DFT results

tetragonal W4Co8NiPt3 [I4/mmm]
functional: DFT-PBEsol
ΔE_f: -0.08 eV atom⁻¹

hexagonal Nb2RuAl3 [P6_3/mmc], (10-10) surface, slab thickness = 13.4 Å
functional: MACE-MPA-0 (machine-learned potential)
surface energy: 1.76 J m⁻²

Sc3Bi2Se [C2/m]
functional: DFT (r2SCAN)
D(E) averaged from about 0.4 eV below to about 0.4 eV above E_F: 0.444 states/eV per atom

tetragonal SrCu2SiS4 [I-42m], (100) surface, slab thickness = 15.3 Å
functional: DFT (LDA)
EA: 3.32 eV

Mg2ZnCd3SeSTe4 [Cm]
functional: DFT-PBEsol
cell volume per atom: 29.8 Å^3/atom

hexagonal FeIrGa [P-62m], Ir_Ga^{0}, periodic cell with 27 atoms
functional: DFT (r2SCAN)
D(E) averaged from about 0.4 eV below to about 0.4 eV above E_F: 0.479 states/eV per atom
spin polarization around the Fermi energy: -22.40 %
M_tot per cell: 30.71 Bohr magnetons
highest spin moment of any atom: 3.294 Bohr magnetons

HfAuN [R-3m]
functional: DFT-PBEsol
cell volume per atom: 15.9 Å^3/atom

monoclinic Y3BiTe2 [C2/m]
functional: r²SCAN+SOC
remark: doubtful: it includes the strain energy of another functional's geometry
ΔE_f: -1.41 eV atom⁻¹